With DFT-HSE06, we obtain for a defect pair of an As-for-Si substitution and a vanadium-for-Si substitution in 4H-SiC (4H polytype, charge +1, spin 1/2, on the hexagonal site of Si and the quasi-cubic site of Si, about Cs symmetry, nucleus: Si with 4 C at 1.87 to 1.90 Å, 3.04 Å from the atom with the most spin) (remark: the isotropic part lacks core polarization) a smallest-magnitude principal value of the ²⁹Si hyperfine tensor of -36.5 MHz, a middle principal silicon-29 HFC value by magnitude of -37.0 MHz and a largest-magnitude principal value of the ²⁹Si hyperfine tensor of -44.3 MHz.

Calculations on Au on Si's site next to Sb on Si's site in diamond cubic Si in Fd-3m (charge -1, spin 1/2, about Cs symmetry, nucleus: Si with 4 Si at 2.36 to 2.37 Å, 3.8 Å from the atom with the most spin, mean of 2 alike) with DFT-HSE06 (remark: the isotropic part lacks core polarization) yield a smallest-magnitude principal value of the ²⁹Si hyperfine tensor of -19.0 MHz, a middle principal silicon-29 HFC value by magnitude of -20.7 MHz and a largest-magnitude principal value of the ²⁹Si hyperfine tensor of -31.2 MHz.

With DFT-HSE06, we obtain for the C_N-N_O associate in orthorhombic Si2N2O in #36 (charge -1, spin 1/2, about C1 symmetry, nucleus: Si with 1 O at 1.63 Å, 2 N at 1.72 to 1.74 Å and 1 C at 1.79 Å, 1.79 Å from the atom with the most spin) (remark: the isotropic part lacks core polarization) a smallest-magnitude principal value of the ²⁹Si hyperfine tensor of 34.4 MHz, a middle principal silicon-29 HFC value by magnitude of 38.8 MHz and a largest-magnitude principal value of the ²⁹Si hyperfine tensor of 39.9 MHz.

Calculations on Al on Si's site next to Si on N's site in beta-Si3N4 in P63/m (charge +1, spin 1/2, on the N site with 3 Si at a mean 1.73 Å, about C1 symmetry, nucleus: Si with 1 N at 1.92 Å, 2 Si at 2.21 Å and 1 Al at 2.49 Å, part of the defect and with the most spin) with DFT-HSE06 (remark: this charge is never the stable one; the isotropic part lacks core polarization) yield a smallest-magnitude principal value of the ²⁹Si hyperfine tensor of -185 MHz, a middle principal silicon-29 HFC value by magnitude of -188 MHz and a largest-magnitude principal value of the ²⁹Si hyperfine tensor of -407 MHz.